First-principles data

crystal, symmetry, case, functional, remark, result
alpha-Al2O3, R-3c, "Hf on Al's site next to Zn on Al's site, charge -1, spin 1/2, about C1 symmetry, nucleus: O with 3 Al at 1.81 to 1.94 Å and 1 Hf at 2.08 Å, 2.08 Å from the atom with the most spin", PBEsol on HSE06 geometries, -, isotropic hyperfine parameter a for ¹⁷O 2.93 MHz; anisotropic part b of the ¹⁷O hyperfine interaction (A∥ = a_iso + 2b) -5.48 MHz; ¹⁷O quadrupolar coupling constant CQ 2.07 MHz; local spin population from Voronoi analysis 0.067 electrons
regular Si–O bond near the nitrided SiO2/Si(001) interface, -, "0.9 Å into the amorphous SiO2 from interface 1, total charge 0, reaction: among the atoms of Si-O + HF, a step that breaks F-H and forms Si-F and O-H", RPBE + transition-state theory with a kT/h prefactor, one path at one site in one model; a more direct path may be much lower; not checked against measurements, log10 of the forward rate constant (s⁻¹) from the ZPE-corrected barrier at 125 °C -10.1; log10 of the forward rate constant (s⁻¹) from the ZPE-corrected barrier at 400 °C -0.5; common logarithm of the zero-point-corrected back-reaction rate in s⁻¹ at 125 °C 6.1; common logarithm of the zero-point-corrected back-reaction rate in s⁻¹ at 400 °C 9.1
"Si0.5Ge0.5(100)-(2×1), with one H on each dimer atom, then modified (added O: 0.8 per nm²)", -, "recoil ejection of SiHO from the surface, kick along the outward normal to the group SiHO as a whole with ligands that it shared with its neighbours, which has 1 Si-Si, 1 Si-Ge and 1 O-Si bonds to the surface and whose Si lies 1.38 Å below the highest atom, 1.22 nm² cell at 0 K", HSE06 on r2SCAN geometries, not checked against measurements, energy to remove a neutral SiHO fragment to infinity without any relaxation 7.53 eV
monoclinic Ga2O3, -, "substitutional gold impurity at the gallium site, charge -1, spin 1/2, on the Ga site with 6 O at a mean 2.00 Å, about C1 symmetry, nucleus: Ga with 4 O at 1.80 to 1.86 Å, 3.38 Å from the atom with the most spin", PBEsol on HSE06 geometries, -, ⁶⁹Ga quadrupole coupling constant 20.9 MHz; local spin population from Voronoi analysis 0.005 electrons